Calculated properties

When stannite SnHgCu₂Te₄ is calculated with r2SCAN+rVV10, the sunlight absorbed by an opaque piece is 63 %, the daylight through a 10 nm film is 44 %, the width of hyperbolic range is 0.00 eV and the mean interband ε2 from 800 to 2500 nm is 8.6.
We ran r2SCAN on tetragonal SnSc₂LiO (P4/mmm, No. 123) and found that its resistivity times mean free path along worst axis is 27.1 ×10⁻¹⁶ Ω m².
We ran r2SCAN on tetragonal In₇Ir₂Zr (I4/mmm, No. 139) and found that its absorption of a small sphere in water (400 to 700 nm) is 15 μm²/μm³ and its absorption of a small sphere in water (700 to 1350 nm) is 6.5 μm²/μm³.
We ran r2SCAN on orthorhombic Mo₂EuTlO₈ (Pbcn, No. 60) and found that its electron mass (along a) is 4.4 m_e and its electron mass (along c) is 10 m_e.
We ran r2SCAN on monoclinic V₂NaRb₃O₇ (C2/m, No. 12) and found that its electron density of states mass is 8.6 m_e, its effective density of conduction states at 300 K is 6.3e+20 per cm³, its distance to the next conduction band is 0.00 eV, its hole mass is 5.8 m_e, its hole density of states mass is 5.7 m_e and its effective density of valence states at 300 K is 3.4e+20 per cm³.
When Na2PbNpI8 (P2/m) is calculated with r2SCAN+U, the nearest neighbours (Np–I) is 3.01 Å, the nearest neighbours (Na–I) is 3.07 Å and the nearest neighbours (Pb–I) is 3.15 Å.
When tetragonal WCuRa₂O₆ (I4/mmm, No. 139) is calculated with r2SCAN, the distance to the next valence band of its spin is 0.00 eV.
When orthorhombic Cr₂Ga₂Bi₂O₉ (Pbam, No. 55) is calculated with r2SCAN+U, the electrons per atom (filled shells, Ga 4p) is 0.8, the band centre from the valence band top (filled shells, Ga 4p) is -4.47 eV, the electrons per atom (filled shells, Cr 3d) is 4.1, the band centre from the valence band top (filled shells, Cr 3d) is -2.27 eV, the electrons per atom (filled shells, O 2p) is 5.0 and the band centre from the valence band top (filled shells, O 2p) is -3.51 eV.